Calculated properties

With r²SCAN+rVV10, we obtain for the (40-1) facet of Sn4Au2Pt (C2/m) an E_surf of 0.98 J/m².
Calculations on the (010) facet of Pb3GeO8 (Immm) with r2SCAN yield an E_surf of 0.85 J/m².
With r²SCAN+rVV10, we obtain for the (11-20) surface of MgZnSeS (P3m1) an E_surf of 0.62 J/m².
Calculations on the (100) facet of Mg4SiS6 (Cc) with r2SCAN yield an E_surf of 0.49 J/m².
Calculations on the (100) facet of Sc3Se3S (I4132) with r2SCAN yield an E_surf of 0.50 J/m².
Calculations on the (100) facet of perovskite TiGdO3 with r²SCAN+rVV10 yield an E_surf of 1.56 J/m².
Calculations on the (0001) facet of Tc2N (P63/mmc) with r2SCAN yield an E_surf of 1.63 J/m².
With r²SCAN+rVV10, we obtain for the (102) facet of HfAs2 (hafnium diarsenide) (Pnma) an E_surf of 1.33 J/m².
With r2SCAN, we obtain for the (11-2) surface of Hf4CuSi4 (C2/m) an E_surf of 1.82 J/m².
Calculations on the (100) facet of MgBaTe2 (Pnma) with r²SCAN+rVV10 yield an E_surf of 0.48 J/m².
With r2SCAN, we obtain for the (10-10) facet of Bi2RhZr6 (P-62m) an E_surf of 1.37 J/m².
Calculations on the (0001) facet of In2Ca2SeS4 (P-3m1) with r²SCAN+rVV10 yield an E_surf of 0.14 J/m².
Calculations on the (100) surface of Nb5Si4 (P41212) with r2SCAN yield an E_surf of 2.09 J/m².
Calculations on the (100) facet of PdCuSbS3 (P212121) with r2SCAN yield an E_surf of 0.41 J/m².
Calculations on the (032) facet of wurtz-kesterite copper zinc silicon sulfide with r2SCAN (remark: may be polar) yield an E_surf of 0.49 J/m².
With r2SCAN, we obtain for the (210) facet of pyrite-type nickel diarsenide (no spin) an E_surf of 1.11 J/m².